Calculated properties

## attack of OH⁻ on Si(OH)3-CH2SiH3 (a cluster representing SiC or SiCO) with Si–C cleavage in water, 4 added explicit waters, c(etchant) = 1 mol/L, along the associative path
ωB97M-V/SMD//B3LYP-D4 results
remark: this method missed its lab check; B3LYP-D4 and ωB97M-V disagree, so the saddle may be misplaced
free energy of activation ΔG_act (25 °C, max. rise from reactants or any prior minimum): 104.5 kJ mol⁻¹
common logarithm of the transition-state theory (TST) rate per bond per second in 1 molar etchant at 25 °C: -5.5
per-bond log_10(k_TST/L mol⁻¹ s⁻¹) at 25 °C in the dilute limit: -3.0

## aqueous cleavage of the Si-O bond of Si(CH3)2-O in the ring Si(CH3)2O(SiH2O)2 (a cluster model of a low-k organosilicate) by water, neat H₂O, direct path not via an adduct, 3 added explicit H₂O
ωB97M-V/SMD//B3LYP-D4 results
remark: this method missed its lab check
free energy of activation ΔG_act (25 °C, max. rise from reactants or any prior minimum): 131.5 kJ mol⁻¹
log₁₀(k_TST/s⁻¹) per bond (pure H₂O, 25 °C): -10.2

## HF2⁻ attack on a Si(OSiH3)2F-OSiH3 cluster representing SiO2 with Si–O bond rupture in aqueous medium, extra explicit H2O: 3, etchant: 1 M, path: second alternative to the lowest found, mechanism: associative
r²SCAN-D4/SMD//B3LYP-D4 results
remark: this method missed its lab check
free energy of activation ΔG_act (25 °C, max. rise from reactants or any prior minimum): 47.2 kJ mol⁻¹

## aqueous cleavage of the Si-C bond of SiF-CH2 at a corner of the cage Si4(CH2)6, whose other corners bear H (a cluster model of SiC) by HF, 3 added explicit waters, c(etchant) = 1 mol/L, along the associative path
ωB97M-V/C-PCM//B3LYP-D4 results
remark: this method missed its lab check
free energy of activation ΔG_act (25 °C, max. rise from reactants or any prior minimum): 182.4 kJ mol⁻¹
common logarithm of the transition-state theory (TST) rate per bond per second in 1 molar etchant at 25 °C: -19.2

## the aqueous cleavage of the Si-Si bond of Si(BH3⁻)(SiH3)(OH)-SiH3 (a cluster model of silicon with boron) by HF2⁻, 3 further explicit waters, etchant at 1 mol/L, direct path with no adduct
PBE0-D3(BJ)/SMD//B3LYP-D4 results
remark: this method missed its lab check; continuum solvation is poor at so high a charge
free energy of activation ΔG_act (25 °C, max. rise from reactants or any prior minimum): 95.2 kJ mol⁻¹
common logarithm of the transition-state theory (TST) rate per bond per second in 1 molar etchant at 25 °C: -3.9

## aqueous cleavage of the Si-H bond of Si(OH)-H on an edge of a ten-atom cage cut from silicon and capped with H, as on a (100) face (a cluster model of silicon) by water, microsolvated by 3 additional waters, in pure water, associative channel
PBE0-D3(BJ)/SMD//B3LYP-D4 results
remark: this method missed its lab check
free energy of activation ΔG_act (25 °C, max. rise from reactants or any prior minimum): 93.6 kJ mol⁻¹
log₁₀(k_TST/s⁻¹) per bond (pure H₂O, 25 °C): -3.6

## Si–O bond cleavage in the silicon oxynitride cluster model Si(NHSiH3)(OSiH3)(OH)-OSiH3 by OH⁻ in aqueous solution, 3 added explicit waters, c(etchant) = 1 mol/L, along the associative path
ωB97M-V/SMD//B3LYP-D4 results
remark: this method missed its lab check
free energy of activation ΔG_act (25 °C, max. rise from reactants or any prior minimum): 45.3 kJ mol⁻¹
common logarithm of the transition-state theory (TST) rate per bond per second in 1 molar etchant at 25 °C: 4.9
per-bond log_10(k_TST/L mol⁻¹ s⁻¹) at 25 °C in the dilute limit: 6.6

## aqueous cleavage of the Hf-O bond of Hf(OH)3-OZr(OH)3 (a cluster model of doped or mixed HfO2) by OH⁻, reactants plus 3 explicit H2O, etchant conc. 1 M, hydrolysis route
LC-ωPBE-D3(BJ)/SMD//B3LYP-D4 results
remark: this method missed its lab check; the metal has fewer neighbors than in many solids, so may react far more easily than its film; the metal may hold too few waters; ωB97M-V's barriers on metals are below measured ones; forms with a further bridge, which can be much lower, were left out
free energy of activation ΔG_act (25 °C, max. rise from reactants or any prior minimum): 52.5 kJ mol⁻¹
common logarithm of the transition-state theory (TST) rate per bond per second in 1 molar etchant at 25 °C: 3.6

## attack of aqueous F⁻, accompanied by NH4⁺, on SiO2 (modeled by the Si(OSiH3)(OH)2-OSiH3 cluster) with rupture of the Si–O bond, associative reaction path, 1 M etchant as a preformed complex, 3 added explicit waters
LC-ωPBE-D3(BJ)/SMD//B3LYP-D4 results
remark: this method missed its lab check
free energy of activation ΔG_act (25 °C, max. rise from reactants or any prior minimum): 71.4 kJ mol⁻¹
lg(k/s⁻¹) per bond from Eyring theory at 25 °C and c(preassociated etchant) = 1 mol/L: 0.3

## aqueous oxidation of the Si-Si bond of SiH2(OH)-SiH2CH3 (a cluster model of carbon-doped silicon) by H2O2, extra explicit H2O: 3, etchant: 1 M, path: alternative to the lowest found, mechanism: one-step oxidation
PBE0-D3(BJ)/SMD//B3LYP-D4 results
remark: this method missed its lab check
free energy of activation ΔG_act (25 °C, max. rise from reactants or any prior minimum): 107.4 kJ mol⁻¹

## reaction of HF with Ga(OH)2(H2O)–SbH2 (model compound for GaSb) that cleaves the Ga–Sb linkage in aqueous solution, plus 3 explicit H2O, etchant conc. 1 M, proceeding directly with no adduct on a path other than the lowest found
PBE0-D3(BJ)/SMD//B3LYP-D4 results
remark: this method missed its lab check; the metal has fewer neighbors than in many solids, so may react far more easily than its film; the metal may hold too few waters; ωB97M-V's barriers on metals are below measured ones
free energy of activation ΔG_act (25 °C, max. rise from reactants or any prior minimum): 118.3 kJ mol⁻¹

## water attack on Si(OH)3-H with Si–H bond rupture in aqueous media, +3 explicit H2O, pure H2O, associative, not the lowest path found
ωB97M-V/SMD//B3LYP-D4 results
remark: this method missed its lab check
free energy of activation ΔG_act (25 °C, max. rise from reactants or any prior minimum): 109.8 kJ mol⁻¹

## Ge–H bond rupture by F⁻(aq) in the Ge model cluster Ge(GeH3)2(OH)–H, 3 further explicit waters, etchant at 1 mol/L, a second alternative to the lowest path found, direct path with no adduct
ωB97M-V/SMD//B3LYP-D4 results
remark: this method missed its lab check; ωB97M-V's barriers for Ge and SiGe are far above those from measured etch rates
free energy of activation ΔG_act (25 °C, max. rise from reactants or any prior minimum): 152.0 kJ mol⁻¹

## P–O bond cleavage in PO(OH)2-OPO(OH)2 (a cluster model of phosphosilicate glass) by OH⁻ in aqueous solution, extra explicit H2O: 3, etchant: 1 mol/L, mechanism: dissociative
PBE0-D3(BJ)/SMD//B3LYP-D4 results
remark: this method missed its lab check
free energy of activation ΔG_act (25 °C, max. rise from reactants or any prior minimum): 116.8 kJ mol⁻¹
common logarithm of the transition-state theory (TST) rate per bond per second in 1 molar etchant at 25 °C: -7.7

## aqueous Si–O bond cleavage by H2O, assisted by NH3, in the low-k organosilicate model cluster Si(CH3)3-OSiH3, plus 3 explicit H2O, etchant conc. 1 M, proceeding associatively on a path other than the lowest found
LC-ωPBE-D3(BJ)/SMD//B3LYP-D4 results
remark: this method missed its lab check
free energy of activation ΔG_act (25 °C, max. rise from reactants or any prior minimum): 96.3 kJ mol⁻¹

## the aqueous cleavage of the Si-N bond of Si(NH2)3-N(SiH3)2 (a cluster model of silicon nitride) by HF2⁻ with NH4⁺, 3 further explicit waters, etchant at 1 mol/L, its parts already together, an alternative to the lowest path found, associative path
LC-ωPBE-D3(BJ)/SMD//B3LYP-D4 results
remark: this method missed its lab check; ωB97M-V's Si-N barriers are far below those from measured etch rates
free energy of activation ΔG_act (25 °C, max. rise from reactants or any prior minimum): 120.4 kJ mol⁻¹

## breaking in water of the silicon–oxygen bond of Si(OSiH3)2(OH)-OSiH3, a cluster mimicking SiO2, by NH2OH binding through its own oxygen, 3 added explicit waters, c(etchant) = 1 mol/L, along the associative path
PBE0-D3(BJ)/SMD//B3LYP-D4 results
remark: this method missed its lab check
free energy of activation ΔG_act (25 °C, max. rise from reactants or any prior minimum): 90.4 kJ mol⁻¹
common logarithm of the transition-state theory (TST) rate per bond per second in 1 molar etchant at 25 °C: -3.0

## aqueous cleavage of the Sn-O bond of Sn(OH)3-OGa(OH)2(H2O) (a cluster model of an oxide of In, Ga, Zn or Sn, such as IGZO or ITO) by HF with H3O⁺, extra explicit H2O: 3, etchant: 1 mol/L, preassociated, pathway: metal binds incoming ligand first
ωB97M-V/C-PCM//B3LYP-D4 results
remark: this method missed its lab check; the metal has fewer neighbors than in many solids, so may react far more easily than its film; the metal may hold too few waters; ωB97M-V's barriers on metals are below measured ones; forms with a further bridge, which can be much lower, were left out
free energy of activation ΔG_act (25 °C, max. rise from reactants or any prior minimum): 71.5 kJ mol⁻¹
lg(k/s⁻¹) per bond from Eyring theory at 25 °C and c(preassociated etchant) = 1 mol/L: 0.3

## Ge–H oxidation in GeH(SiH3)F–H (SiGe model cluster) by HO2⁻(aq), explicit solvation by 3 extra waters, 1 molar etchant, oxidation in more than one elementary step
r²SCAN-D4/SMD//B3LYP-D4 results
remark: this method missed its lab check; ωB97M-V's barriers for Ge and SiGe are far above those from measured etch rates
free energy of activation ΔG_act (25 °C, max. rise from reactants or any prior minimum): 69.6 kJ mol⁻¹
common logarithm of the transition-state theory (TST) rate per bond per second in 1 molar etchant at 25 °C: 0.6

## the aqueous cleavage of the Si-O bond of Si(OH)3-OSi(OH)3 (a cluster model of SiO2) by HF with acetic acid, 3 further explicit waters, etchant at 1 mol/L, its parts already together, associative path
LC-ωPBE-D3(BJ)/SMD//B3LYP-D4 results
remark: this method missed its lab check
free energy of activation ΔG_act (25 °C, max. rise from reactants or any prior minimum): 52.5 kJ mol⁻¹
lg(k/s⁻¹) per bond from Eyring theory at 25 °C and c(preassociated etchant) = 1 mol/L: 3.6

## Ge-H oxidation of the Ge model cluster GeH(GeH3)2-H by HO2⁻(aq), etchant conc. 1 M, single-step oxidation, 2 added explicit H₂O
r²SCAN-D4/SMD//B3LYP-D4 results
remark: this method missed its lab check; B3LYP-D4 and ωB97M-V disagree, so the saddle may be misplaced; ωB97M-V's barriers for Ge and SiGe are far above those from measured etch rates
free energy of activation ΔG_act (25 °C, max. rise from reactants or any prior minimum): 83.2 kJ mol⁻¹
common logarithm of the transition-state theory (TST) rate per bond per second in 1 molar etchant at 25 °C: -1.8

## the aqueous cleavage of the In-Sb bond of InCl2(H2O)-SbH2 (a cluster model of InSb) by water, 3 further explicit waters, in pure water, hydrolysis
r²SCAN-D4/SMD//B3LYP-D4 results
remark: this method missed its lab check; the metal has fewer neighbors than in many solids, so may react far more easily than its film; the metal may hold too few waters; ωB97M-V's barriers on metals are below measured ones
free energy of activation ΔG_act (25 °C, max. rise from reactants or any prior minimum): 111.8 kJ mol⁻¹
log₁₀(k_TST/s⁻¹) per bond (pure H₂O, 25 °C): -6.8

## aqueous cleavage of the Si-Si bond of Si(OH)-Si under the dimer of a nine-atom cage cut from Si(100) and capped with H (a cluster model of silicon) by water, neat H₂O, direct path not via an adduct, 3 added explicit H₂O
ωB97M-V/C-PCM//B3LYP-D4 results
remark: this method missed its lab check
free energy of activation ΔG_act (25 °C, max. rise from reactants or any prior minimum): 100.6 kJ mol⁻¹
log₁₀(k_TST/s⁻¹) per bond (pure H₂O, 25 °C): -4.8

## aqueous oxidation of the Si-Si bond of SiH(OH)-SiH2 in the ring SiH(OH)(SiH2)4 (a cluster model of amorphous silicon) by peracetic acid, explicit solvation by 3 extra waters, 1 molar etchant, oxidation in more than one elementary step
ωB97M-V/SMD//B3LYP-D4 results
remark: this method missed its lab check
free energy of activation ΔG_act (25 °C, max. rise from reactants or any prior minimum): 77.0 kJ mol⁻¹
common logarithm of the transition-state theory (TST) rate per bond per second in 1 molar etchant at 25 °C: -0.7
per-bond log_10(k_TST/L mol⁻¹ s⁻¹) at 25 °C in the dilute limit: -0.7

## H3O⁺-assisted cleavage of the Si–N bond of Si(NHSiH3)2(OH)-NHSiH3 (a Si3N4 model cluster) by H3PO4 in water, 3 further explicit waters, etchant at 1 mol/L, its parts already together, a second alternative to the lowest path found, associative path
r²SCAN-D4/SMD//B3LYP-D4 results
remark: this method missed its lab check; ωB97M-V's Si-N barriers are far below those from measured etch rates
free energy of activation ΔG_act (25 °C, max. rise from reactants or any prior minimum): 45.4 kJ mol⁻¹

## oxidation of the Si–Ge bond in Si(GeH3)(OH)2-GeH3 (a cluster model of SiGe) by aqueous H2O2 in the presence of HCl, +3 explicit H2O, [preassociated etchant] = 1 M, stepwise oxidation
r²SCAN-D4/SMD//B3LYP-D4 results
remark: this method missed its lab check; ωB97M-V's barriers for Ge and SiGe are far above those from measured etch rates
free energy of activation ΔG_act (25 °C, max. rise from reactants or any prior minimum): 50.8 kJ mol⁻¹
lg(k/s⁻¹) per bond from Eyring theory at 25 °C and c(preassociated etchant) = 1 mol/L: 3.9

## the aqueous cleavage of the Si-N bond of Si(NH2)2(OH)-NHSiH3 (a cluster model of silicon nitride) by F⁻, 3 further explicit waters, etchant at 1 mol/L, an alternative to the lowest path found, associative path
DLPNO-CCSD(T)/CBS//B3LYP-D4 plus ωB97M-V/SMD solvation results
remark: this method missed its lab check; ωB97M-V's Si-N barriers are far below those from measured etch rates
free energy of activation ΔG_act (25 °C, max. rise from reactants or any prior minimum): 79.5 kJ mol⁻¹

## the aqueous cleavage of the Si-N bond of Si(NHSiH3)2(OH)-NHSiH3 (a cluster model of silicon nitride) by NH3, 3 further explicit waters, etchant at 1 mol/L, an alternative to the lowest path found, associative path
ωB97M-V/C-PCM//B3LYP-D4 results
remark: this method missed its lab check; ωB97M-V's Si-N barriers are far below those from measured etch rates
free energy of activation ΔG_act (25 °C, max. rise from reactants or any prior minimum): 109.7 kJ mol⁻¹

## the aqueous cleavage of the Si-O bond of Si(OH)F2-OSi(OH)3 (a cluster model of SiO2) by HF with H3O⁺, 3 further explicit waters, etchant at 1 mol/L, its parts already together, an alternative to the lowest path found, associative path
r²SCAN-D4/SMD//B3LYP-D4 results
remark: this method missed its lab check
free energy of activation ΔG_act (25 °C, max. rise from reactants or any prior minimum): 41.0 kJ mol⁻¹

## aqueous cleavage of the Si-Cl bond of Si(OSiH3)2(OH)-Cl (a cluster model of SiO2 with leftover Cl) by HF, plus 3 explicit H2O, etchant conc. 1 M, proceeding directly with no adduct on a path other than the lowest found
PBE0-D3(BJ)/SMD//B3LYP-D4 results
remark: this method missed its lab check
free energy of activation ΔG_act (25 °C, max. rise from reactants or any prior minimum): 52.0 kJ mol⁻¹

## aqueous oxidation of the Si-Si bond of Si(OSiH3)(SiH3)2-SiH3 (a cluster model of silicon under its native oxide) by HO2⁻, 1 M etchant, 3 extra explicit solvent waters, competing path to the lowest found, oxidation in multiple steps
r²SCAN-D4/SMD//B3LYP-D4 results
remark: this method missed its lab check
free energy of activation ΔG_act (25 °C, max. rise from reactants or any prior minimum): 29.2 kJ mol⁻¹

## Si–Ge bond cleavage by aqueous HF2⁻ in Si(OSiH3)(GeH3)2-GeH3 (a cluster model of SiGe beneath its native oxide), 3 added explicit waters, c(etchant) = 1 mol/L, along the associative path
ωB97M-V/SMD//B3LYP-D4 results
remark: this method missed its lab check; rough, as its top isn't a saddle; ωB97M-V's barriers for Ge and SiGe are far above those from measured etch rates
free energy of activation ΔG_act (25 °C, max. rise from reactants or any prior minimum): 55.6 kJ mol⁻¹
common logarithm of the transition-state theory (TST) rate per bond per second in 1 molar etchant at 25 °C: 3.1
per-bond log_10(k_TST/L mol⁻¹ s⁻¹) at 25 °C in the dilute limit: 3.1